Computed values

Q: What does DFT (r2SCAN) give for Ti4C3N (R-3m)?
A: The axial strain εa (%) at a volume strain of 1% is 0.33 and the Δc/c (%) per 1% ΔV/V is 0.33.

Task: estimate the DFT (r2SCAN) result for Cu2MnAlSe4 (I-4) (remark: without LO-TO splitting).
Answer: maximum zone-center phonon frequency (no LO-TO splitting) 343 cm^-1

Q: What does r²SCAN+SOC give for valence-band holes in Mg2SnF6 (P-31m)?
A: The Seebeck coefficient at 600 K and a carrier concentration of 1e+18 cm⁻³ is 708 μV/K, the Seebeck coefficient at 600 K and a carrier concentration of 1e+19 cm⁻³ is 510 μV/K, the Seebeck coefficient at 600 K and a carrier concentration of 1e+20 cm⁻³ is 316 μV/K and the Seebeck coefficient at 600 K and a carrier concentration of 1e+21 cm⁻³ is 149 μV/K.

Task: estimate the DFT (r2SCAN) result for wurtzite BN.
Answer: shortest B–N distance 1.56 Å